Calculated properties

crystal & case & theory & remark & result \\
\hline
a-InGaZnO4 obtained at a quenching rate of 3 K ps⁻¹ & Zn atom (bonded to 4 O; 2.66 Å from the defect) at an O vacancy holding one H (charge +1; as H on metal; the missing O was bonded to 3 In and 1 Zn; nearest metals In at 2.1 Å, In at 2.1 Å, In at 2.5 Å, Zn at 2.7 Å and Ga at 3.1 Å) & HSE06 on r2SCAN geometries & such values missed their lab check; a learned potential made the glass & quadrupole coupling C_Q of ⁶⁷Zn 22.0 MHz \\
non-crystalline In-Zn oxide of metal composition In:Zn = 1:3 & Zn atom (bonded to 5 O at 1.97 to 2.29 Å), no defects, quench #2 & HSE06 on r2SCAN geometries & such values missed their lab check; a learned potential made the glass; the sign means little, as η is near 1 & quadrupole coupling C_Q of ⁶⁷Zn 29.0 MHz \\
amorphous In-Ga-Zn oxide (In:Ga:Zn = 1:1:2) & Zn atom (neighbours O at 1.88, 1.88 and 2.09 Å; H at 1.72 Å; nearest metal In at 2.90 Å; 1.72 Å from the defect) at an O vacancy holding two H (charge +2; as one H on metal and a hydroxyl; the missing O was bonded to 3 In and 1 Zn; nearest metals Zn at 1.9 Å, In at 2.0 Å, In at 2.3 Å, In at 2.9 Å and Zn at 3.7 Å) & LAK on r2SCAN geometries & such values missed their lab check; a learned potential made the glass & quadrupole coupling C_Q of ⁶⁷Zn -24.6 MHz; field-gradient asymmetry η 0.34 \\
amorphous In-Ga-Zn oxide (In:Ga:Zn = 1:3:2) & Zn atom (bonded to 4 O at 1.94 to 2.06 Å), defect-free, quenched sample 1 & LAK on r2SCAN geometries & such values missed their lab check; a learned potential made the glass & quadrupole coupling C_Q of ⁶⁷Zn 19.3 MHz \\
non-crystalline In-Zn oxide of metal composition In:Zn = 1:1 & Zn atom (with a share of the trapped electrons; neighbours O at 1.95, 1.97 and 2.01 Å; nearest metal In at 2.65 Å; 4.96 Å from the defect) at interstitial H (charge -1; as a hydroxyl; nearest metals Zn at 2.3 Å, In at 2.5 Å, In at 2.6 Å, In at 2.8 Å and In at 2.8 Å) & DFT-r2SCAN & such values missed their lab check; a learned potential made the glass; metals trap two of the electrons, and in HSE06 such forms are almost never as stable as charge +1; includes a lasting rearrangement of the glass & quadrupole coupling C_Q of ⁶⁷Zn -14.1 MHz; field-gradient asymmetry η 0.67 \\
a-In–Ga–Zn–O with cation ratio In:Ga:Zn = 1:1:4 & Zn atom (bonded to 4 O; 3.19 Å from the defect) at interstitial H (charge -1; as a hydroxyl; nearest metals Ga at 2.4 Å, Zn at 2.5 Å, Zn at 2.6 Å, Ga at 2.8 Å and Ga at 3.0 Å) & DFT-r2SCAN & such values missed their lab check; a learned potential made the glass; it may ionize in a larger cell; metals trap two of the electrons, and in HSE06 such forms are almost never as stable as charge +1 & quadrupole coupling C_Q of ⁶⁷Zn -16.9 MHz; field-gradient asymmetry η 0.11 \\
amorphous Ga-Zn oxide (Ga:Zn = 2:1) & Zn atom (bonded to 5 O; 3.58 Å from the defect) at an O vacancy holding one H (charge +1; as H on metal; the missing O was bonded to 3 Ga; nearest metals Ga at 1.9 Å, Ga at 2.4 Å, Ga at 2.6 Å, Ga at 3.0 Å and Zn at 3.3 Å) & DFT-r2SCAN & such values missed their lab check; a learned potential made the glass; includes a lasting rearrangement of the glass & quadrupole coupling C_Q of ⁶⁷Zn 29.3 MHz; field-gradient asymmetry η 0.30 \\
non-crystalline In-Zn oxide of metal composition In:Zn = 1:2 & Zn atom (bonded to 4 O; 2.54 Å from the defect) at an O vacancy (charge 0; the missing O was bonded to 1 In and 3 Zn; nearest metals In at 1.9 Å, Zn at 2.0 Å, Zn at 2.5 Å, Zn at 2.6 Å and Zn at 3.3 Å) & DFT-r2SCAN & such values missed their lab check; a learned potential made the glass; the structure isn't a minimum in HSE06; includes a lasting rearrangement of the glass & quadrupole coupling C_Q of ⁶⁷Zn 34.6 MHz; field-gradient asymmetry η 0.34 \\
a-In–Ga–Zn–O with cation ratio In:Ga:Zn = 1:3:6 & Zn atom (bonded to 3 O; to 5 O without the defect; 2.23 Å from the defect) at an O vacancy (charge +2; the missing O was bonded to 1 Ga and 3 Zn; nearest metals Zn at 2.2 Å, Ga at 2.5 Å, Zn at 2.6 Å, Zn at 2.7 Å and Zn at 3.4 Å) & HSE06 on r2SCAN geometries & such values missed their lab check; a learned potential made the glass & quadrupole coupling C_Q of ⁶⁷Zn 48.3 MHz \\
non-crystalline Ga-Zn oxide of metal composition Ga:Zn = 1:5 & Zn atom (bonded to 4 O; 3.31 Å from the defect) at interstitial H (charge -1; as H on metal; nearest metals Zn at 1.6 Å, Zn at 2.7 Å, Zn at 2.8 Å, Zn at 3.0 Å and Zn at 3.2 Å) & LAK on r2SCAN geometries & such values missed their lab check; a learned potential made the glass; usually not the lowest form at this charge; includes a lasting rearrangement of the glass & quadrupole coupling C_Q of ⁶⁷Zn -21.4 MHz \\
a-In–Ga–Zn–O with cation ratio In:Ga:Zn = 3:1:2 & Zn atom (bonded to 4 O; 3.53 Å from the defect) at an O vacancy (charge 0; the missing O was bonded to 1 In, 1 Ga and 2 Zn; nearest metals Ga at 1.7 Å, In at 1.9 Å, Zn at 2.4 Å, Zn at 2.9 Å and Zn at 2.9 Å) & HSE06 on r2SCAN geometries & such values missed their lab check; a learned potential made the glass; includes a lasting rearrangement of the glass & quadrupole coupling C_Q of ⁶⁷Zn 12.6 MHz \\
a-In–Ga–Zn–O with cation ratio In:Ga:Zn = 5:1:6 & Zn atom (bonded to 4 O; to 5 O without the defect; 3.85 Å from the defect) at an O vacancy holding two H (charge +2; as one H on metal and a hydroxyl; the missing O was bonded to 1 In, 1 Ga and 1 Zn; nearest metals Zn at 1.7 Å, Ga at 2.0 Å, In at 2.8 Å, Zn at 3.3 Å and Zn at 3.3 Å) & LAK on r2SCAN geometries & such values missed their lab check; a learned potential made the glass; the sign means little, as η is near 1 & quadrupole coupling C_Q of ⁶⁷Zn -14.7 MHz \\